Simulation summary

Compound & Symmetry & Case & Functional & Density of states N(E) averaged over approximately EF ± 0.4 eV [states/eV per atom] & Spin polarization near EF [%] & net μ_spin per cell [μ_B] & Maximum local spin moment [μ_B] \\
\hline
ZrNbMn4 & F-43m & neutral manganese-on-zirconium antisite (MnZr), calculated in a cell of 24 atoms & r²SCAN+rVV10 & 0.889 & 26.75 & 25.5 & 3.562 \\